A Mn-on-Mg substitution in huntite (CaMg₃(CO₃)₄) was studied in r2SCAN with HSE06 band edges, where its N_unpaired (q = +2) equals 3, its N_unpaired (q = +1) equals 4, its N_unpaired (q = 0) equals 5 and its N_unpaired (q = -1) equals 4.
Within r²SCAN, YbPb(101) surface (No. 123) (YbPb-terminated, with YbPb beneath) is found to have an E_vac − EF of 3.64 eV.
Within HSE06, FeSO₄(011) surface (No. 62) (terminated by a half-occupied layer of FeO₂, with O beneath, from the bulk band edges) is found to have an E_vac − E_CBM of 3.19 eV.
A native Zn interstitial in HgZn₂Se₃ (No. 9) (in the growth environment that most promotes this defect) was studied in r2SCAN+rVV10 with HSE06 band edges (remark: further charges may be stable), where its formation energy E_f of the defect with charge +2 for a Fermi level at the top of the valence band equals 0.08 eV, its formation energy E_f of the defect with charge +1 for a Fermi level at the top of the valence band equals 1.49 eV and its formation energy E_f of the defect with charge 0 for a Fermi level at the top of the valence band equals 2.92 eV.